DFT results

| Compound | System | Method | Remark | Initial-state gallium 1s core-electron binding energy minus its mean value in the film without defects [eV] | ΔE_B(Ga 1s, initial state) with respect to the same site in the defect-free cell [eV] |
|---|---|---|---|---|---|
| a-InGaZnO (In:Ga:Zn = 3:2:1) | Ga atom (bonded to 5 O; 2.38 Å from the defect) at interstitial H (charge -1; as a hydroxyl; nearest metals Zn at 2.4 Å, Ga at 2.4 Å, Ga at 2.5 Å, Ga at 2.7 Å and In at 2.9 Å) | r2SCAN meta-GGA | not checked against measurements; a learned potential made the glass; metals trap two of the electrons, and in HSE06 such forms are almost never as stable as charge +1; includes a lasting rearrangement of the glass; without the cell's charged background, about 0.2 eV higher per unit of positive charge; with the core hole its sign may differ | -0.01 | 0.10 |